Simulation summary

r2SCAN meta-GGA gives Ba2La2NbAs5 in P-1 an E_form of -1.17 eV atom⁻¹.
r2SCAN meta-GGA predicts that CuSc2TaN4 in P2_1/m has an E_form of -1.39 eV atom⁻¹.
r2SCAN+rVV10 predicts that Ni2Hf2GeTe5 in R-3m has an E_form of -0.57 eV atom⁻¹.
r2SCAN meta-GGA predicts that Ca2MgBe6Al3P9 in P63 has an E_form of -0.65 eV atom⁻¹.